Simulation summary

compound  space group  system  method  remark  calculated energy band gap [eV]
SnGe3Te4  R3m  -  DFT-HSE06  -  0.22
CdCu2SiO4  Pc  -  DFT-r2SCAN  -  0.39
CuPtS2 (copper platinum sulfide)  Pmna  -  DFT-HSE06  -  0.00
BeCdSi2P4  I-4  -  DFT-HSE06  -  2.06
Ga2TeSe2  I4_1md  -  DFT-HSE06  -  2.60
Li4CdO3 (lithium cadmium oxide)  R-3m  -  DFT-HSE06  -  4.13
CuPt-ordered AlGaAs2  -  -  DFT-HSE06  -  1.72
CsK2PdF5 (cesium potassium palladium fluoride)  P4/mbm  -  DFT-HSE06  -  4.67
FePdSb6 (iron palladium antimonide)  Pn-3  -  DFT-HSE06  -  0.00
CoGe53 (cobalt germanide)  F-43m  -  DFT-HSE06  -  0.00
rhombohedral ErOF  -  -  DD-r2SCANH  4f levels left out  8.45
Sc17Ir6ReO36  P1  -  DFT-HSE06  -  1.82
Sn4GaCd8NbGe2P16  I-4  without spin polarization  r2SCANh  -  1.27
ZnGa4P4S  R3m  -  DFT-HSE06  -  2.26
Na2Cu(C3H2O3N3)4·6H2O  P-1  -  DFT-HSE06  -  4.53
Cu4BiP10 (copper bismuth phosphide)  R3m  -  DFT-r2SCAN  -  0.00